1. (0001)-oriented FeS6Ta3 surface (space group P6_322, No. 182): r²SCAN surface energy per unit area 0.60 J/m²
2. (0001)-oriented 1T-germanium(II) iodide surface: r2SCAN+rVV10 surface energy per unit area 0.11 J/m²
3. orthorhombic BeSiN2 (space group Pna21), (100) surface: r2SCAN+rVV10 surface energy per unit area 2.86 J/m²
4. BaNdGaO4 (space group I4mm), (211) surface: r²SCAN surface energy per unit area 1.08 J/m²
5. (112)-oriented Ag2Pd5Th surface (space group I4/mmm, No. 139): r2SCAN+rVV10 surface energy per unit area 1.70 J/m²
6. Mo2B3 (space group Cmcm), (170) surface: r²SCAN surface energy per unit area 1.75 J/m²
7. (100)-oriented As3Ga4P surface (space group P-43m, No. 215): r²SCAN surface energy per unit area 1.09 J/m²
8. (10-1)-oriented S4SiSr2 surface (space group P2_1, No. 4): r2SCAN+rVV10 surface energy per unit area 0.43 J/m²